First-principles data

| compound | case | method | remark | result |
|---|---|---|---|---|
| bare (110)-oriented RuO2 surface | ordered monolayer of the alcohol C4H10O (R-OH → RO* + H*, R = butyl, H* on a surface anion) | optB88-vdW on rev-vdW-DF2 geometries | not checked against measurements; r2SCAN+rVV10's magnetism here may be an artefact; a small difference, which magnifies errors; at one density or more, protons moved, so the layer isn't quite the equation's product; at one density or more, without spin, though the layer may be magnetic | reaction energy per added molecule (on going from 3.40 to 5.10 per nm², negative if favourable) -1.6 eV |
| pristine Re(0001) | ordered monolayer of the amine C18H39N (R-NH2 → RNH2*, R = octadecyl) | rev-vdW-DF2 | not checked against measurements; a small difference, which magnifies errors | reaction energy per added molecule (on going from 3.81 to 4.36 per nm², negative if favourable) -1.2 eV; reaction energy per added molecule (on going from 4.36 to 5.08 per nm², negative if favourable) -1.5 eV |